| compound | system | method | remark | result |
|---|---|---|---|---|
| a-HfO2 slab with 6.7 OH per nm² following Mo(CO)6 → Mo(CO)5(ads) + CO(g) | reaction Mo(CO)5* + H2 → Mo(CO)4(H2)* + CO, 1.19 nm² cell, gas at 10 Pa | transition-state theory on HSE06-D3(BJ)//r²SCAN+rVV10 | not checked against measurements; one patch of a glass that a learned potential made | Arrhenius activation energy for desorption of the gaseous product at 250 °C 0.35 eV; decadic logarithm of the rate constant for release of the gaseous product from the surface in s⁻¹ at 250 °C 11.1 |
| amorphous SiO2 film surface with an areal OH density of 4.1/nm² | HfCl4 adsorbed on a full inhibitor layer of (dimethylamino)dimethyl(octyl)silane (bound by SiMe2(nOct)(NMe2) + H* → SiC10H23* + C2H7N; 2.8 per nm²), less one molecule per cell,, 1.45 nm² cell | transition-state theory on HSE06-D3(BJ)//r²SCAN+rVV10 | not checked against measurements; one patch of a glass that a learned potential made; the reference layer relaxed to a lower form; the slab has a lower form; with estimated vibrations | Arrhenius E_des for intact molecular desorption at 250 °C 1.07 eV; log10 of the molecular desorption rate constant in s⁻¹ at 150 °C 4.7; log10 of the molecular desorption rate constant in s⁻¹ at 250 °C 7.2; log10 of the molecular desorption rate constant in s⁻¹ at 350 °C 8.8 |
| clean W(110) | dimethylbis(methylcyclopentadienyl)hafnium adsorbed on a full inhibitor layer of bis(dimethylamino)dimethylsilane (bound by SiMe2(NMe2)2 → SiC4H12N* + C2H6N*; 1.3 per nm²), less one molecule per cell,, 1.48 nm² cell, gas at 10 Pa | transition-state theory on rev-vdW-DF2//r²SCAN+rVV10 | not checked against measurements; the inhibitors move aside, over an unknown barrier; with estimated vibrations | base-10 logarithm of the equilibrium fractional coverage of the intact adsorbate at 250 °C, without reactions 0.0 |
| pristine (100) surface of TiN | reaction [C4H10O3P]* + Mo(CO)6 → [C4H10O3P]Mo(CO)5* + CO at a full inhibitor layer of butylphosphonic acid (bound by BuPO3H2 → PC4H10O3* + ½ H2; 5.6 per nm²), 1.78 nm² cell | optB88-vdW//r²SCAN+rVV10 | not checked against measurements; from a constrained structure, not a true saddle | apparent activation energy relative to the separated reactants 7.13 eV; activation barrier from the adsorbed state 7.54 eV |
| clean Ru(0001) | (cyclopentadienyl)tris(dimethylamido)hafnium adsorbed on a full inhibitor layer of benzenethiol (bound by PhSH → C6H5S* + ½ H2; 1.9 per nm²), less one molecule per cell,, 1.57 nm² cell | r²SCAN+rVV10 | not checked against measurements; the inhibitors move aside, over an unknown barrier | adsorption energy for molecular (undissociated) adsorption, negative if favourable -2.20 eV |